First-principles data

- Zr2PtSi2Ge in Pmn2_1: HSE calculated band-gap energy 0.00 eV
- bct Sn in I4/mmm: r²SCAN calculated band-gap energy 0.00 eV; vs observed: Sn (α, Fd-3m): band gap 0.0 eV (0 K)
- La2Pd2Sn, slab cut parallel to the (100) plane, film thickness ~12 Å, plane indexed on the ordered lattice: GGA-PBEsol calculated band-gap energy 0.00 eV
- AgHg2InS4 in Cm, (010) surface, 8.2 Å film: MS-PBEl calculated band-gap energy 1.49 eV
- Ga3N2P (10-10) surface in P31m, slab thickness = 10.2 Å: GAM calculated band-gap energy 1.45 eV
- Y3RhPd2InSn2 (110) surface in Amm2, slab thickness = 3.6 Å: HSE calculated band-gap energy 0.00 eV
- HfVTa4Si4 in P4/m: vdW-DF-C09 calculated band-gap energy 0.00 eV
- Co2AuCu3Sn6 (11-20) surface in P312, slab thickness = 10.6 Å: r²SCAN calculated band-gap energy 0.00 eV
- NiCu4Al2 (11-20) surface in R3m, slab thickness = 4.0 Å: LDA calculated band-gap energy 0.00 eV
- Bi2SSe2 in C2/m: HSE06+D3(BJ) calculated band-gap energy 0.55 eV
- YInSn (11-20) surface in P3m1, slab thickness = 11.4 Å: TASK calculated band-gap energy 0.00 eV
- MgPbF6 in R-3, (11-20) surface, 10.6 Å film: r²SCAN calculated band-gap energy 3.26 eV
- Mg2PdSn2 (001) surface in I4_1/amd, slab thickness = 14.7 Å: HSE calculated band-gap energy 0.00 eV
- ZrPt2S2Se4 in Cm, nanosheet, layer count 1: r²SCAN+D3(BJ) calculated band-gap energy 1.08 eV
- CaNiSb2 (100) surface in P4/nmm, slab thickness = 8.6 Å: HISS calculated band-gap energy 0.00 eV
- MgScZr2 in Pmm2, (110) surface, 5.1 Å film: LDA calculated band-gap energy 0.00 eV